Ca3Hf2S7 (space group I4/mmm) | DFT-r2SCAN | E_form -1.89 eV per atom
LiNi2 (space group Imma) | AM05 | density of states within about 0.4 eV of the Fermi energy 1.016 states/eV per atom | electron spin polarization in an energy window around EF -44.61 % | largest single-site spin moment (m_max) 0.418 μ_B
ZrTi5N8 (space group Cmmm) | OFR2 | calculated band gap Eg 0.00 eV
KMgSbBr2Cl4 (space group C2) | DFT-PBEsol | orientationally averaged effective hole mass (harmonic average) 2.791 m_e